crystal & symmetry & system & functional & remark & result \\
\hline
zirconium triselenide & No. 11 & Ru$_{Zr}$ defect, 1 in every 8 substituted & PET-OMat-S (machine-learned potential) & doubtful: it includes the strain energy of another functional's geometry & substitution energy 4.9 eV \\
LaRhSn2 & R-3m & Pd substituting for Rh, 1 in 8 & SevenNet-l3i5 (machine-learned potential) & - & substitution energy 0.0 eV \\
ZrIn$_{2}$Te$_{3}$ & No. 12 & - & PET-OMat-S (machine-learned potential) & - & lowest optical phonon at the zone centre (negative if imaginary) 39.22 cm⁻¹ \\
CdO & - & (110) film, about 11 Å thick, with Mg for the outermost Cd & HSE06 & - & ionization potential 5.8 eV \\
HfPt2O6 & P-31m & - & SevenNet-0 (machine-learned potential) & - & energy of formation -1.5 eV per atom \\
(001)-oriented vanadium monoboride surface & No. 62 & 6.4 Å thick film & r2SCAN-L & - & work function 4.4 eV \\
(110)-oriented Mo$_{2}$WTa$_{3}$ surface & No. 123 & 9.0 Å thick film & r2SCAN+SOC & - & work function 4.7 eV \\
Ga$_{6}$Rh$_{4}$Y & No. 187 & Pt$_{Rh}$ defect (9-fold site), 1 in every 12 substituted & r²SCAN & - & lattice constant a 7.363 Å; lattice constant c 3.789 Å; mean distance from the doped site to its 9 nearest neighbours 2.636 Å; change in volume per atom 0.312 % \\
(001)-oriented AlV$_{8}$Ge$_{2}$ surface & No. 12 & 16.8 Å thick film & PBEsol & - & work function 3.7 eV \\
Co$_{4}$FeHf & No. 216 & Ni$_{Co}$ defect, 1 in every 16 substituted & PBEsol & - & density of states within about 0.4 eV of the Fermi level 1.209 states/eV per atom; spin polarisation near the Fermi level -60.01 %; net spin moment of the cell 28.89 μB; largest spin moment on one atom 2.775 μB \\
(100)-oriented Zn$_{3}$NiY surface & No. 11 & 12.1 Å thick film & HSE06 & doubtful: it includes the strain energy of another functional's geometry & surface energy 1.0 J/m² \\
AlNiTa$_{4}$ & No. 124 & neutral He$_{i}$ defect, 24-atom cell, chemical potentials of the pure elements & PBEsol & - & defect formation energy 3.4 eV \\